BaSnN2 in I-42d / PET-OMAD-S (machine-learned potential) / E_f -0.38 eV per atom
BaMgAg2Ga in Imm2 / PET-MAD-S 1.6 (machine-learned potential) (remark: doubtful: it relaxed to a cell whose proportions differ from the given one's by over 8%; without LO-TO splitting) / highest-frequency Γ mode without LO–TO splitting 224 1/cm